Simulation summary

When PdCu6Zn (space group P-6m2) is calculated with r2SCAN meta-GGA, the CIELAB lightness is 86, the a* (CIELAB colour) is -1, the CIELAB b* is 5 and the CIELAB chroma is 5. We ran HSE06 hybrid DFT on triclinic Ca4Mn3TiO10 (space group P1) and found that its theoretical band-gap energy is 0.0 eV.